First-principles data

LAK on r2SCAN geometries predicts that an In atom (bonded to 5 O; 3.22 Å from the defect) at interstitial H (charge -1; as H on metal; nearest metals Ga at 1.7 Å, In at 2.0 Å, In at 2.4 Å, In at 3.2 Å and Ga at 3.4 Å) in amorphous InGaZnO4 of low density (4.75 g/cm³) (remark: such values missed their lab check, which had only other elements; a learned potential made the glass; usually not the lowest form at this charge) has a ¹¹⁵In nuclear quadrupole coupling constant (C_Q) of -100 MHz.